Computed values

r2SCAN gives Si at the Σ11(113)[1-10] STGB in bcc W (taking the place of tungsten atoms, 3.0 solute atoms per square nanometre) a nearest-neighbor Si-W distance (shortest) of 2.50 Å, a Bader charge of the Si solute of -0.50 e and a normal expansion relative to the clean grain boundary of -0.17 Å.